| formula | system | theory | remark | result |
|---|---|---|---|---|
| (0001)-oriented α-Al2O3 with its surface hydroxylated to 15.3 bridging OH per nm² | C atom (in a molecule with no bond to the surface; bonded to 3 H and C) of intact adsorbed BuPO3H2, adsorbed at a surface density of 0.73 × 10¹⁴ per cm² | r²SCAN on r²SCAN+rVV10 geometries | - | net Bader charge of the carbon atom in the ground state 0.00 e; net Bader charge of the core-ionized carbon atom, core-hole charge included -1.11 e; Bader electrons gained by the adsorbate upon core-hole creation (overestimates the charge transfer) 0.05 |
| a-In-Zn-O (cation ratio In:Zn = 1:1) | O atom (bonded to 2 In and 2 Zn; to 1 In and 2 Zn without the defect; 3.86 Å from the defect) at an O vacancy holding two H (charge +2; as one H on metal and a hydroxyl; the missing O was bonded to 3 In; nearest metals In at 1.9 Å, In at 2.3 Å, In at 2.7 Å, Zn at 3.3 Å and Zn at 3.4 Å) | r²SCAN | such values missed their lab check; a learned potential made the glass; includes a lasting rearrangement of the glass; the sign means little, as η is near 1 | ¹⁷O quadrupolar coupling constant C_Q 2.41 MHz; quadrupolar asymmetry parameter ηQ 0.98 |
| the reaction Rh(C2H4)2(acac)* → Rh(C2H4)2* + acac* on Rh(111) precovered with 11.4 Al per nm² | 1.57 nm² cell, acac: acetylacetonate | r²SCAN+rVV10//rev-vdW-DF2 | the same calculation in rev-vdW-DF2 missed its lab check on clean surfaces' barriers; the layer has a lower arrangement that the search missed; the surface itself rearranges; the search may have missed a lower arrangement of the layer; the slab's lower magnetic state isn't used | saddle-point energy with respect to the gaseous reactant -4.62 eV |
| cassiterite (SnO2) | C_O, -1 charge state with 1 unpaired e⁻ | r²SCAN | - | on-site spring constant k_min of carbon in the most compliant direction 4.6 eV/Å²; C self-force constant in the principal direction of intermediate stiffness 20.8 eV/Å²; on-site spring constant k_max of carbon in the direction of greatest stiffness 33.4 eV/Å² |
| a-In-Zn-O (cation ratio In:Zn = 5:1) | O atom (bonded to 3 In and 1 Zn; 3.02 Å from the defect) at an O vacancy (charge +2; the missing O was bonded to 3 In; nearest metals In at 2.3 Å, In at 2.5 Å, In at 3.2 Å, In at 3.6 Å and In at 3.7 Å) | LAK on r²SCAN geometries | such values missed their lab check; a learned potential made the glass; includes a lasting rearrangement of the glass; the sign means little, as η is near 1 | ¹⁷O quadrupolar coupling constant C_Q 2.84 MHz |
| a-HfO2 on a-InGa3Zn2O8 | Hf atom (bonded to 6 O at 1.98 to 2.22 Å; 2.0 Å from the defect's centre; at the interface) at an O vacancy with added 2 H (charge +4; 1.0 Å into the amorphous HfO2 from the interface) in a stack | HSE06 ΔSCF | atoms' shifts narrowly missed their lab check; one small model of the interface; includes a wider rearrangement of the stack; the passivant doesn't stay bonded at the defect; the frozen core made Hf's shifts 21% too large in test molecules | Hf 4f binding energy shift relative to the average inside the defect-free amorphous HfO2 0.57 eV |
| gaseous MoSF3 | name: trifluorosulfidomolybdenum | binary-encounter-Bethe (BEB) theory on G0W0 levels//ωB97X-D3(BJ) | not checked against measurements | rate coefficient for ionization by electron impact (Maxwell–Boltzmann distribution, k_BT_e = 2 eV) 1.9e-16 m³/s; rate coefficient for ionization by electron impact (Maxwell–Boltzmann distribution, k_BT_e = 3 eV) 1.7e-15 m³/s; rate coefficient for ionization by electron impact (Maxwell–Boltzmann distribution, k_BT_e = 5 eV) 1.2e-14 m³/s; rate coefficient for ionization by electron impact (Maxwell–Boltzmann distribution, k_BT_e = 10 eV) 6.7e-14 m³/s |
| amorphous In-Ga-Zn-O (In:Ga:Zn = 5:1:6) | Ga atom (neighbours O at 1.84, 2.01, 2.04 and 2.07 Å; H at 1.68 Å; nearest metal Zn at 2.80 Å; 1.68 Å from the defect) at an O vacancy holding two H (charge +2; as one H on metal and a hydroxyl; the missing O was bonded to 2 In and 1 Ga; nearest metals Ga at 1.8 Å, In at 2.3 Å, In at 2.4 Å, Zn at 3.4 Å and Zn at 3.7 Å) | LAK on r²SCAN geometries | such values missed their lab check; a learned potential made the glass | quadrupole interaction constant C_Q of the ⁷¹Ga nucleus -26.6 MHz; quadrupolar asymmetry parameter ηQ 0.64 |